compound  symmetry  functional  mean bond length at the Ti site for 5-fold coordination [Å]
Zr3TiTa4Si4  Amm2  r²SCAN  2.769